Computed values

K3CeF8 (space group #221) by r2SCAN meta-GGA → dip position in the reflection spectrum 530 nm, reflectance at the dip 1 %
Tl2Cu3Br8 (space group #12) by r2SCAN+U+rVV10 → dip position in the reflection spectrum 440 nm, reflectance at the dip 8 %
Mg2ZrNi (space group #99) by r2SCAN meta-GGA → dip position in the reflection spectrum 580 nm, reflectance at the dip 46 %
YMg2As2 (space group #164) by r2SCAN meta-GGA → dip position in the reflection spectrum 720 nm, reflectance at the dip 18 %
CaCd4 (space group Immm) by r2SCAN meta-GGA → dip position in the reflection spectrum 430 nm, reflectance at the dip 60 %
YPt9Al2 (space group #123) by r2SCAN meta-GGA → dip position in the reflection spectrum 740 nm, reflectance at the dip 50 %
Mg2TiTaN4 (space group #10) by r2SCAN meta-GGA → dip position in the reflection spectrum 750 nm, reflectance at the dip 7 %
Sc5Ru6Si (space group #71) by r2SCAN meta-GGA → dip position in the reflection spectrum 620 nm, reflectance at the dip 37 %
Hf5ZnBi3 (space group #193) by r2SCAN meta-GGA → dip position in the reflection spectrum 440 nm, reflectance at the dip 43 %
Nd3Ag4Sn4 (space group Immm) by r2SCAN meta-GGA → dip position in the reflection spectrum 630 nm, reflectance at the dip 47 %
La2GeS5 (space group Pbam) by r2SCAN meta-GGA → dip position in the reflection spectrum 570 nm, reflectance at the dip 26 %
TiTa5Ru6 (space group Immm) by r2SCAN meta-GGA → dip position in the reflection spectrum 550 nm, reflectance at the dip 54 %
CaCrNiP2 (space group #119) by r2SCAN meta-GGA → dip position in the reflection spectrum 400 nm, reflectance at the dip 33 %
VGaAl (space group #65) by r2SCAN meta-GGA → dip position in the reflection spectrum 520 nm, reflectance at the dip 49 %
Sc3ZrNi4 (space group #166) by r2SCAN meta-GGA → dip position in the reflection spectrum 610 nm, reflectance at the dip 36 %
Sr2Pt6GeSi (space group C2/m) by r2SCAN meta-GGA → dip position in the reflection spectrum 440 nm, reflectance at the dip 51 %
Hf2ZrSn (space group #123) by r2SCAN meta-GGA → dip position in the reflection spectrum 570 nm, reflectance at the dip 45 %
Sc3NiIn (space group P63/mmc) by r2SCAN meta-GGA → dip position in the reflection spectrum 500 nm, reflectance at the dip 48 %
Y4AuTe3 (space group #65) by r2SCAN+rVV10 → dip position in the reflection spectrum 410 nm, reflectance at the dip 26 %
ScRu4Sn6 (space group #121) by r2SCAN meta-GGA → dip position in the reflection spectrum 660 nm, reflectance at the dip 43 %
ordered Ba0.5Ca0.5Pt (space group #187) by r2SCAN meta-GGA → dip position in the reflection spectrum 540 nm, reflectance at the dip 28 %
Ba6Au2Zn (space group #69) by r2SCAN+rVV10 → dip position in the reflection spectrum 460 nm, reflectance at the dip 37 %
Ca2Zn3Ga4Al (space group #115) by r2SCAN meta-GGA → dip position in the reflection spectrum 480 nm, reflectance at the dip 53 %
Ti4NSe5 (space group #12) by r2SCAN meta-GGA → dip position in the reflection spectrum 460 nm, reflectance at the dip 30 %
La2C2O (space group #15) by r2SCAN meta-GGA → dip position in the reflection spectrum 400 nm, reflectance at the dip 12 %
Ca3Pt8Ge (space group #160) by r2SCAN meta-GGA → dip position in the reflection spectrum 740 nm, reflectance at the dip 53 %
ScRh6Ir (space group #225) by r2SCAN meta-GGA → dip position in the reflection spectrum 400 nm, reflectance at the dip 62 %
Ag5BrCl5 (space group #12) by r2SCAN meta-GGA → dip position in the reflection spectrum 670 nm, reflectance at the dip 4 %
PdZr2S4 (space group Fd-3m) by r2SCAN meta-GGA → dip position in the reflection spectrum 480 nm, reflectance at the dip 35 %
Hf3CoPd2Zn3 (space group #189) by r2SCAN meta-GGA → dip position in the reflection spectrum 580 nm, reflectance at the dip 47 %
ZrRhZn4 (space group #216) by r2SCAN meta-GGA → dip position in the reflection spectrum 480 nm, reflectance at the dip 51 %
YHf (space group #187) by r2SCAN meta-GGA → dip position in the reflection spectrum 480 nm, reflectance at the dip 54 %